formula; symmetry; system; functional; remark; result
pyrite-type MgO2; -; F_{O} center; r²SCAN with HSE06 band edges; further charges may be stable; "transition level above valence band (0/-1) 2.65 eV; transition level below conduction band (0/-1) 3.71 eV"
EuSi2; I41/amd, no. 141; (112) face, top layer Si, then Eu; r2SCAN; -; outer atoms move out from slab middle (Si) -0.02 Å
GeAs2O4; P21/c, no. 14; Se_{As} center, reduced coordinates (0.38, 0.14, -0.0), position 4e; r²SCAN with HSE06 band edges; -; "transition level above valence band (+1/-1) 1.62 eV; transition level below conduction band (+1/-1) 2.36 eV; transition level above valence band (-1/-3) 1.88 eV; transition level below conduction band (-1/-3) 2.10 eV"
Cu2GaAlSe4; I-42m; Se vacancy, in the growth that favours it most; r²SCAN with HSE06 band edges; -; "formation energy with Fermi level at valence band top (charge +2) 1.80 eV; formation energy with Fermi level at valence band top (charge +1) 2.64 eV; formation energy with Fermi level at valence band top (charge 0) 2.27 eV; formation energy with Fermi level at valence band top (charge -2) 4.35 eV"
Sr3WO6; R-3, no. 148; Nd_{Sr} center, in the growth limit that most favours this defect; r²SCAN with HSE06 band edges; further charges may be stable; "formation energy with Fermi level at valence band top (charge +1) -3.22 eV; formation energy with Fermi level at valence band top (charge 0) 0.53 eV"
antifluorite Li2Se; -; (110) face, top layer a half layer of Li2Se, then Li2Se, from the bulk band edges; r2SCAN; -; ionization energy 5.38 eV
PdBr; R-3m; -; r²SCAN+rVV10; -; "exfoliation energy 19.6 meV/Å²; exfoliation energy 61 meV/atom; layer states at Fermi level 0.56 per eV per atom; layer work function 5.04 eV; layer thickness between outermost nuclei 4.15 Å"
cubic Ti2C; -; isolated Cu impurity; r2SCAN; it replaces Ti; "heat of solution at saturation 3.23 eV; change of volume -3.5 Å³ per solute atom"